Simulation summary

crystal & space group & system & functional & result \\
\hline
HgZn2S3 & Fdd2, No. 43 & antisite S on the Zn sublattice (S_Zn), under growth conditions most conducive to the defect, on the 8a site at (0, 0, 1.0) & r2SCAN with HSE06 band edges & energy of formation for net charge +2 with the electron chemical potential at the VBM 0.63 eV; energy of formation for net charge +1 with the electron chemical potential at the VBM 1.09 eV; energy of formation for net charge 0 with the electron chemical potential at the VBM 2.02 eV; energy of formation for net charge -1 with the electron chemical potential at the VBM 3.63 eV; energy of formation for net charge -2 with the electron chemical potential at the VBM 5.26 eV \\
C2H8NNaO6P2 & P-1, No. 2 & substitutional Cl on the O site (Cl_O), 2i site, fractional coordinates 0.24, 0.47, 0.63, in equilibrium with the competing phases the host would decompose into & r2SCAN+rVV10 with HSE06 band edges & energy of formation for net charge +1 with the electron chemical potential at the VBM -1.77 eV; energy of formation for net charge 0 with the electron chemical potential at the VBM 2.96 eV; energy of formation for net charge -1 with the electron chemical potential at the VBM 7.06 eV \\
ordered Mg0.5Cd0.5O & R-3m, No. 166 & substitutional Li on the Cd site (Li_Cd), in the growth regime where the defect forms most readily & r2SCAN with HSE06 band edges & energy of formation for net charge +1 with the electron chemical potential at the VBM 1.02 eV; energy of formation for net charge 0 with the electron chemical potential at the VBM 1.29 eV; energy of formation for net charge -1 with the electron chemical potential at the VBM 1.90 eV \\
ScGeSbO6 & P42nm & Sb vacancy, in the growth that favours it most & r2SCAN with HSE06 band edges & energy of formation for net charge -5 with the electron chemical potential at the VBM 19.53 eV \\